| Formula | Space group | Functional | Result | experimental value |
|---|---|---|---|---|
| rock salt ScSb | Fm3̄m, No. 225 | r2SCAN | D_calc 5.44 g/cm3; E_compound − E_competing phases -209 meV/atom; cohesion energy 4.41 eV atom⁻¹; electronic DOS g(E_F) 0.14 per eV per atom | cohesive energy 774 kJ/mol (heats of formation) |
| Os₈Ga₄Sn₃Ge₆ | C2/c, No. 15 | r2SCAN | D_calc 12.88 g/cm3; E_compound − E_competing phases 82 meV/atom; cohesion energy 5.23 eV atom⁻¹ | - |